First-principles data

r2SCAN predicts that BiC6Ge4Hf12Pb [P-6, hexagonal] has an E_f of -0.8 eV atom⁻¹.